Simulation summary

Within DFT (r2SCAN), B at the Σ3 (111)[1-10] symmetric tilt grain boundary in fcc Cu (one solute atom per 0.66 nm²) (remark: not checked against measurements) is found to have a free-surface segregation energy from an interstitial site in bulk Cu (negative if bound) (solute left where the cleavage finds it) of -0.36 eV.